Q: What does r2SCAN give for cubic Ir3Sn7(321) (Im-3m)?
A: The surface energy is 0.86 J m-2.

Q: What does r2SCAN give for Ba2Ag2NiO2Se2 (I4/mmm)?
A: The V/N is 19.8 Å³/atom.

Task: estimate the r²SCAN+D4 result for Ta16SiSe8 (P4mm).
Answer: ρ 11.05 g/cm³ and density of states at the Fermi energy 0.366 per eV per atom

Q: What does r²SCAN+rVV10 give for cubic BiOSr3 (Pm-3m)?
A: The V/N is 27.0 Å³/atom.

Q: What does r2SCAN give for cubic Lu3O6Y (Ia-3)?
A: The K_0 is 161 GPa.

Q: What does HSE06 give for rhombohedral AsPSi7Zn (R3m)?
A: The computed E_gap is 0.00 eV.

Q: What does r2SCAN give for rhombohedral AcMo6Se8 (R-3)?
A: The formation energy is -0.91 eV per atom.

Q: What does HSE06 give for hexagonal O3SbTl (P6322)?
A: The computed minimum direct band gap is 3.26 eV.

Q: What does r2SCAN give for monoclinic InLiMgTe3 (Cc)?
A: The K_0 is 28 GPa.

In experiments on PtS (cooperite, P42/mmc), the formation enthalpy is -81.6 kJ/mol.
Q: What does r2SCAN give for tetragonal platinous sulfide (P42/m)?
A: The formation energy is -0.51 eV per atom.

Task: estimate the r2SCAN result for Sr7LaCu4V4O24 (P-43m).
Answer: ρ 5.81 g/cm³, E_coh 5.45 eV per atom and density of states at the Fermi energy 0.091 per eV per atom

Task: estimate the r2SCAN result for trigonal B20CaMo4Sn3Zr8 (P-3m1).
Answer: formation energy -0.80 eV per atom

Task: estimate the r2SCAN result for Bi7SbO12 (Pm).
Answer: formation energy -1.28 eV per atom

Task: estimate the PBEsol result for the (211) surface of ZrRuB (Pmma).
Answer: surface energy 2.80 J m-2

Task: estimate the r2SCAN result for a C interstitial defect in tetragonal Ni4SmSn2 (I4/mcm) (remark: 4f moments left out).
Answer: binding energy E_b of one inserted C atom -1.65 eV, effective volume of one added carbon atom 8.0 Å3 and M_tot(host cell + one C atom) − M_tot(host cell) 0.00 Bohr magnetons

Task: estimate the r2SCAN result for Ta2Ge2C (P63/mmc).
Answer: computed E_gap 0.00 eV

Q: What does HSE06 give for LiMn14S14I (I-4)?
A: The total magnetic moment per atom is 0.00 μB/atom.

Task: estimate the r2SCAN result for rhombohedral IrRu3 (R-3m).
Answer: K_0 351 GPa

Task: estimate the r2SCAN result for PtZn3 (P63/mmc).
Answer: formation energy -0.40 eV per atom

Task: estimate the r²SCAN+rVV10 result for tetragonal Hg4MgS5 (I-4m2).
Answer: hydrogenic donor ionization energy E_D 3.3 meV, donor Bohr radius 129.5 Å and static permittivity ε_s in the screened Coulomb potential of a point charge 17.0

Q: What does HSE06+D3 give for triclinic As11Br12RhS12 (P1)?
A: The formation energy is -0.30 eV per atom.

Task: estimate the PBEsol result for orthorhombic B3TiV (Cmcm).
Answer: formation energy -1.02 eV per atom

Q: What does HSE06 give for triclinic Bi2O5Ti (P1)?
A: The computed E_gap is 3.89 eV.

Q: What does PBEsol give for orthorhombic CdHf(041) (Cmcm)?
A: The electron work function is 3.79 eV.